According to r2SCAN, alpha-zirconium (uniaxially strained by -1% along [11-20]) has a N(E) within ~0.2 eV of E_F of 0.856 states/eV per atom, a mean magnitude of the group velocity on the Fermi surface of 3.733 10⁵ m/s, an energy relative to the unstrained structure of 1.030 meV atom⁻¹ and a uniaxial stress (+ tensile, − compressive) of -1.247 GPa.
According to r2SCAN, Tl2VF5 (space group Cmcm) has a magnetization M of 0.00 μ_B/atom.
According to PBE, trigonal GaAl2PAs2 (space group P3m1, #156) (uniaxially strained by +0.75% along [0001]) has a lowest ω_opt(Γ) (< 0 if imaginary) of 64.05 cm-1.
At the LDA level, tetragonal ordered Ba0.5Sr0.5TiO3 (space group P4/mmm, #123) (+1.5% equibiaxial strain in (001)) shows an energy relative to the unstrained structure of 6.099 meV atom⁻¹ and an average of the two in-plane principal stresses (tension taken as positive) of 5.596 GPa.
According to LDA, Pb2SSe (space group P4mm) has a volume per atom of 26.4 Å³/atom.
According to PBE, Mn2HgSn (space group Pmmm) (+1.5% biaxial strain in the (100) plane) has a N(E) within ~0.4 eV of E_F of 0.674 states/eV per atom, a highest spin moment of any atom of 3.546 μ_B, an energy relative to the unstrained structure of 2.406 meV atom⁻¹ and an average of the two in-plane principal stresses (tension taken as positive) of 1.383 GPa.
According to r²SCAN+rVV10, hexagonal magnesium titanium oxide (Mg2Ti3O8) (space group P63mc, #186) (in the unit cell of Mg2Zr3O8) has a computed E_gap of 2.80 eV.
At the PBE+D2 level, CrNbCN (space group R3m) (remark: doubtful: it includes the strain energy of another functional's geometry) shows a formation enthalpy of -0.58 eV atom⁻¹.